Computed values

According to hybrid DFT (HSE06), an ultrathin sheet of Bi₂Te₃ (double layer, interlayer rotation 180°, Te at the Bi top site) has an electron affinity of 4.26 eV.
According to PET-OMAD-S (machine-learned potential), AgAlSeS [No. 81] (superlattice, 2/2 stacking) has a compression modulus of 64 GPa.
According to PET-OMat-S (machine-learned potential), Cd₂ZnHgS₂Se₂ [No. 6] (superlattice, 1/1 stacking) has an atomic volume of 26.6 Å3/atom.
According to DFT (PBEsol), CaLaPbSn₅ [No. 25] (superlattice, 1/1 stacking) has an average bond length from La to its 12 closest atoms of 3.371 Å.
According to DFT (PBE), α-W has a near-Fermi-level density of states (DOS, window half-width ≈ 0.4 eV) of 0.470 states/eV per atom.
At the revPBE level, TiNbCu₂Al₄ [No. 115] shows an atomic volume of 15.5 Å3/atom.
According to DFT (PBEsol), Al₃Ga₃P₂As₂Sb₂ [No. 6] (superlattice, 1/1 stacking) has a formation energy from the elements of -0.29 eV/atom.
According to rev-vdW-DF2, an ultrathin sheet of Ge₂SbBiSe₅ (bilayer, parallel stacking, Se over Se) has a unit-cell parameter a of 4.043 Å, a mean distance to the closest neighbouring atom of 2.823 Å, a vertical height h between the lowest and highest atoms of 30.65 Å and a centre-to-centre interlayer spacing of 17.12 Å.
At the DFT (PBEsol) level, HfZrO₄ [No. 51] (superlattice, 2/2 stacking) shows an atomic volume of 14.0 Å3/atom.
According to PBE+D3(BJ), Zn2SeTe [P3m1] has a formation energy from the elements of -0.49 eV/atom.
According to DFT (PBE), K₂La₂BiSb [No. 44] (superlattice, 1/1 stacking) (remark: doubtful: it includes the strain energy of another functional's geometry) has a formation energy from the elements of -0.45 eV/atom.
At the PET-OMat-S (machine-learned potential) level, GaAlAs₂ [No. 156] shows an atomic volume of 23.7 Å3/atom.
According to DFT-LDA, a sheet of BN (two layers, parallel, N over N) has an electron affinity of 2.04 eV.
According to MACE-MPA-0 (machine-learned potential), InGaNAs [No. 25] (remark: doubtful: it relaxed to a cell whose proportions differ from the given one's by over 8%) has an atomic volume of 19.0 Å3/atom.
At the PET-OMat-S (machine-learned potential) level, HfZnCd [Imma] (1 + 1 superlattice) shows an atomic volume of 18.9 Å3/atom.
According to PBE+D3(BJ), an ultrathin sheet of NbS₂ (double layer, interlayer rotation 180°, S at the Nb top site) has a unit-cell parameter a of 3.325 Å, a mean distance to the closest neighbouring atom of 2.468 Å, a vertical height h between the lowest and highest atoms of 8.980 Å and a centre-to-centre interlayer spacing of 5.872 Å.
According to PET-OMat-S (machine-learned potential), Ca₂N [No. 166] has a formation energy from the elements of -0.80 eV/atom.
According to SCAN, Cr3Si-type Mo₃Si has a near-Fermi-level density of states (DOS, window half-width ≈ 0.4 eV) of 0.424 states/eV per atom.
At the DFT (PBE) level, WSeS [P-6m2] (2 + 2 superlattice) shows a reciprocal of the direction-averaged inverse hole effective mass of 0.709 m_e.
According to DFT-LDA, ZnO [No. 129] (remark: doubtful) has a near-Fermi-level density of states (DOS, window half-width ≈ 0.4 eV) of 0.054 states/eV per atom.
At the DFT (PBE) level, Hf₂NbWO₈ [No. 1] (superlattice, 1/1 stacking) shows an atomic volume of 11.2 Å3/atom.
At the HSE06@PBE level, an ultrathin sheet of PbSe (two monolayers stacked with a 180° twist, lead above lead) shows a calculated Eg of 0.79 eV.
According to DFT (r2SCAN), CdHg₂Zn₃Se₃S₃ [No. 8] (superlattice, 2/2 stacking) has a volumetric mass density of 5.960 g/cc, a mean distance to the closest neighbouring atom of 2.445 Å, a unit-cell parameter a of 7.049 Å, a b-axis lattice constant of 12.21 Å, a c of 13.70 Å and a ∠(a, c) of the conventional cell of 99.88 °.
At the vdW-DF-C09 level, an ultrathin sheet of PtO₂ (bilayer, one layer rotated by 180°, O over deeper-lying O) (remark: doubtful) shows a VBM depth below vacuum of 7.10 eV.